Simulation summary

Crystal  Space group  Method  Average volume per atom [Å^3/atom]
MgTa3B8  #191  r²SCAN  9.1
Sc2TiB4O  #166  r²SCAN  9.7
TiNb2B  #59  r²SCAN  14.3
Ba2NdFeO6  Fm-3m  r2SCAN+U  14.6
SrCa3Cd2  #191  r²SCAN  38.7
Cu3VSeS3  #31  r2SCAN+rVV10  18.2
LiNd2HO3  #71  r²SCAN  11.6
Ti4N3  #65  r²SCAN  10.7
NiCuAl3Ge  #160  r²SCAN  15.3
TlMoBr4  #14  r²SCAN  31.6
Si19C4  #217  r²SCAN  17.4
ZrW3O8  #221  r2SCAN+U  10.4
PtHfS4  #166  r2SCAN+rVV10  21.2
CdZnHf2N4  #160  r2SCAN+rVV10  12.3
AgCdInSiP2S2  P-421m  r²SCAN  22.9
Cu2Ta3NbO11  #4  r2SCAN+U  12.3